DFT results

According to r2SCAN meta-GGA, P_C at a C dangling-bond site backed by three Si atoms near the SiO$_2$/4H-SiC{0001} interface (depth 1.0 Å in the 4H-SiC, SiO$_2$ on C-face (000$\bar{1}$), interface 2) (remark: one site in one model; not checked against measurements) has a passivation reaction energy (negative if exothermic) exchanging atoms with black P and graphite (Fermi level at mid-gap of 4H-SiC) of -0.91 eV.